Within HSE06@PBE, Li₄C₂P₃N in Amm2 is found to have a calculated band gap of 0.96 eV.